Computed values

With DFT (r2SCAN), we obtain for YFeAl (Imma, #74) a volume per atom of 18.7 Å3/atom.
Calculations on the (107) surface plane of Mg3Ag2 (I4/mmm, #139) with DFT (r2SCAN) yield a vacuum work function of 3.83 eV.
Calculations on the (0001) surface of Zr2SnC MAX phase (P63/mmc) with the study of adsorption in HSE06 (starting from r2SCAN's structures) yield a HSE06 ΔE_ads(H) of -1.59 eV.
Calculations on the (101) surface plane of CuV2O6 (P-1, #2) with r2SCAN+U yield an adsorption energy E_ads of H2O on a surface metal or metalloid cation of -0.73 eV, an adsorption energy E_ads of CO on a surface metal or metalloid cation of -0.18 eV and a relative energy of adsorption ΔEad(CO) − ΔEad(H2O) at a surface metal or metalloid ion of 0.55 eV.
Calculations on sphalerite ZnSe with hybrid DFT (HSE06) yield a total magnetic moment per atom of 0.00 μB/atom.
With DFT (LDA), we obtain for the (113) surface plane of Sc2PdAl8 (P4/mmm, #123) a surface energy of 1.41 J/m².
Calculations on Mg5Ti13O30 (Pm, #6) with DFT (r2SCAN) (remark: the magnetic order is undecided) yield a total magnetic moment per atom of 0.04 μB/atom.
With r2SCAN+U+rVV10, we obtain for the (221) surface plane of double perovskite Ba2NiMoO6 (Fm-3m, #225) a surface energy of 1.31 J/m².